GGA-PBEsol gives Pd3 Pt1 Sr2 [#166] (+1.6% equibiaxial strain in (10-10), other strain components zero) (remark: without LO-TO splitting) a highest zone-center phonon frequency of 205 cm-1.